First-principles data

DFT (r2SCAN) predicts that the B(Al)-Y(Al) complex in AlN (q = +1, point group Cs) has a bond length B-N (the shortest at the defect) of 1.459 Å and a net spin moment of 1 μB.